Simulation summary

With r²SCAN, we obtain for double perovskite Ba₂YbRuO₆ a gap slope with pressure of 18.9 meV/GPa, a computed gap slope with log volume of -2.86 eV, a computed least direct gap slope with log volume of -2.91 eV, a log moment slope with log volume of 0.08 and a hydrostatic bulk modulus of 152 GPa.
With r2SCAN+U, we obtain for Y2V2O7 (space group P-1) a gap slope with pressure of -28.0 meV/GPa, a computed gap slope with log volume of 3.12 eV, a computed least direct gap slope with log volume of 2.92 eV, a log moment slope with log volume of -0.38 and a hydrostatic bulk modulus of 111 GPa.
Calculations on La2O2(O2) (space group Amm2) with r²SCAN yield a gap slope with pressure of -5.6 meV/GPa, a computed gap slope with log volume of 0.56 eV, a computed least direct gap slope with log volume of -1.51 eV and a hydrostatic bulk modulus of 102 GPa.
With r2SCAN+rVV10, we obtain for C₈H₈ClN₃S (space group P1̄, triclinic) a gap slope with pressure of 0.1 meV/GPa, a computed gap slope with log volume of 0.00 eV, a computed least direct gap slope with log volume of 0.51 eV and a hydrostatic bulk modulus of 12.0 GPa.
Calculations on Ca₄N₂S (space group Cmcm, orthorhombic) with r²SCAN yield a gap slope with pressure of 13.1 meV/GPa, a computed gap slope with log volume of -0.93 eV, a computed least direct gap slope with log volume of -1.38 eV and a hydrostatic bulk modulus of 71.5 GPa.
With r²SCAN, we obtain for AgHfO(PO₄) (space group C2/c, monoclinic) a gap slope with pressure of -4.6 meV/GPa, a computed gap slope with log volume of 0.41 eV, a computed least direct gap slope with log volume of 0.41 eV and a hydrostatic bulk modulus of 90.1 GPa.
Calculations on RbCdI₃·H₂O (space group Cc, monoclinic) with r2SCAN+rVV10 yield a gap slope with pressure of -16.5 meV/GPa, a computed gap slope with log volume of 0.21 eV, a computed least direct gap slope with log volume of 0.21 eV and a hydrostatic bulk modulus of 12.6 GPa.
With r2SCAN+U, we obtain for double perovskite NaLaFeWO₆ a gap slope with pressure of -29.5 meV/GPa, a computed gap slope with log volume of 3.85 eV, a log moment slope with log volume of 0.01 and a hydrostatic bulk modulus of 131 GPa.
Calculations on Sr₂CaP₄ (space group Fdd2, orthorhombic) with r2SCAN+rVV10 yield a gap slope with pressure of -39.7 meV/GPa, a computed gap slope with log volume of 1.95 eV, a computed least direct gap slope with log volume of 0.56 eV and a hydrostatic bulk modulus of 49.1 GPa.
Calculations on La₇ScAl₈O₂₄ (space group Pm3̄m, cubic) with r²SCAN yield a gap slope with pressure of 16.6 meV/GPa, a computed gap slope with log volume of -3.54 eV and a hydrostatic bulk modulus of 213 GPa.
Calculations on LiMnO(PO₄) (space group P1̄, triclinic) with r2SCAN+U yield a gap slope with pressure of 54.0 meV/GPa, a computed gap slope with log volume of -6.23 eV, a computed least direct gap slope with log volume of -6.55 eV, a log moment slope with log volume of 0.29 and a hydrostatic bulk modulus of 115 GPa.
With r2SCAN+rVV10, we obtain for TlF (space group P4/nmm) a gap slope with pressure of -114 meV/GPa, a computed gap slope with log volume of 2.78 eV, a computed least direct gap slope with log volume of 2.01 eV and a hydrostatic bulk modulus of 24.3 GPa. Experiment gives TlF (Pbcm) a bulk modulus of 19.1 GPa.